First-principles data

Formula & Space group & Method & Enthalpy of formation [eV atom⁻¹] \\
\hline
ReTaBaNaO$_{6}$ & F$\bar{4}$3m & DFT-r2SCAN & -2.6 \\
Na₂CoSe₂ & Ibam, #72 & DFT-r2SCAN & -0.9 \\
Bi$_{2}$Ge$_{2}$S$_{5}$ & P$\bar{3}$m1 & DFT-PBE & -0.3 \\
ZnEu$_{2}$H$_{4}$Cl$_{2}$ & P3 & DFT-r2SCAN & -1.1 \\
MnGe$_{5}$As$_{2}$ & P3m1 & DFT-r2SCAN & 0.0 \\
BeAu$_{2}$ & I4/mmm & DFT-r2SCAN & -0.1 \\
PdNiFe$_{2}$ & I$\bar{4}$m2 & DFT-r2SCAN & 0.0 \\
CoCrB$_{2}$ & Amm2 & DFT-PBEsol & -0.4 \\
W$_{2}$Al$_{2}$O$_{9}$ & I4/m & DFT-r2SCAN & -2.6 \\
CuMn$_{2}$H$_{4}$As$_{2}$O$_{10}$ & P2$_{1}$/c & DFT-r2SCAN & -1.3 \\
Ga$_{4}$TlAs$_{2}$P$_{3}$ & C2 & r2SCAN+rVV10 & -0.3 \\
Be$_{2}$PN$_{3}$ & Cmc2$_{1}$ & DFT-HSE06 & -1.1 \\